First-principles data

M'-type dysprosium tantalate by DFT (r2SCAN) => main component V_zz of the EFG tensor at Ta -30.0 ×10²¹ V/m², asymmetry parameter η of the Ta EFG tensor 0.22, Ta quadrupolar coupling constant C_Q (absolute value) 2297 MHz, highest zero-field quadrupole resonance frequency of the Ta nuclei 490 MHz
Ca2MgZn2 [Immm] by DFT (r2SCAN) => main component V_zz of the EFG tensor at Ca 0.62 ×10²¹ V/m², asymmetry parameter η of the Ca EFG tensor 0.48, Ca quadrupolar coupling constant C_Q (absolute value) 0.611 MHz, highest zero-field quadrupole resonance frequency of the Ca nuclei 0.128 MHz, main component V_zz of the EFG tensor at Mg 1.72 ×10²¹ V/m², asymmetry parameter η of the Mg EFG tensor 0.02